DFT results

Formula  System  Method  Remark  Result
hydroxylated monoclinic HfO2(-111), with 2.3 terminal OH and 2.3 bridging OH per nm²  C atom (in C11H19O2; bonded to 4 C; one of 2 alike) of reacted 2,2,6,6-tetramethyl-3,5-heptanedione (enol) (split into C11H19O2 (on Hf) and H (on O)), coverage 0.57 per nm²  PBEsol ΔSCF on r2SCAN+rVV10 geometries  its lab check passed, but had no case like this; other products may be lower  C 1s core-level binding energy (CLBE, from the surface's pre-adsorption vacuum level, aligned to one measured peak) 290.63 eV
dried a-SiO2 slab with a free OH coverage of 1.4 nm⁻² and strained Si exposed at the surface  C atom (bonded to 3 H and C; 3.8 Å above the adsorbate-free surface's top heavy atom; one of 2 alike) of intact adsorbed SiH2(NEt2)2, coverage 0.69 per nm²  PBEsol ΔSCF on r2SCAN+rVV10 geometries  its lab check passed, but had no case like this; one small patch, and a learned potential made the glass; the surface is metastable, as it has a lower form; at best metastable, as a reacted form is lower  C 1s core-level binding energy (CLBE, from the surface's pre-adsorption vacuum level, aligned to one measured peak) 291.24 eV
hydroxylated monoclinic ZrO2(-111), with 4.5 bridging OH per nm²  C atom (bonded to 2 O and C, and to O of the surface) of intact adsorbed CF3COOH, coverage 0.75 per nm²  PBEsol ΔSCF on r2SCAN+rVV10 geometries  its lab check passed, but had no case like this; at best metastable, as a reacted form is lower; a bond of the surface opens  C 1s core-level binding energy (CLBE, from the surface's pre-adsorption vacuum level, aligned to one measured peak) 294.03 eV
α-Al2O3 (0001) (hydroxylated, bridging OH: 15.3 nm⁻²)  C atom (in C5O5W; bonded to O and W; C-O 1.15 Å, C-W 1.96 Å) of the adsorbed product of the step W(CO)6 → W(CO)5* + CO, coverage 0.73 per nm²  PBEsol ΔSCF on r2SCAN+rVV10 geometries  its lab check passed, but had no case like this; the product may have lower forms  C 1s core-level binding energy (CLBE, from the surface's pre-adsorption vacuum level, aligned to one measured peak) 290.73 eV
clean Ru(0001) surface  C atom (bonded to 3 H and Al) of intact adsorbed AlMeCl2, coverage 0.99 per nm²  PBEsol ΔSCF on r2SCAN+rVV10 geometries  its lab check passed, but had no case like this; at best metastable, as a reacted form is lower  BE(C 1s) relative to the Fermi edge with single-line experimental calibration 282.94 eV